Simulation summary

At the HSE06 on r2SCAN geometries level, an O atom (bonded to 2 Ga and 1 Zn; 3.35 Å from the defect) at an O vacancy (charge +2; the missing O was bonded to 2 In and 2 Zn; nearest metals Zn at 1.9 Å, Zn at 2.3 Å, In at 2.3 Å, In at 3.0 Å and Zn at 3.3 Å) in low-density amorphous InGaZnO$_4$ (4.75 g/cm³) (remark: such values missed their lab check; a learned potential made the glass; the structure isn't a minimum in HSE06; includes a lasting rearrangement of the glass) shows a nuclear quadrupole coupling constant C_Q of ¹⁷O of 4.01 MHz.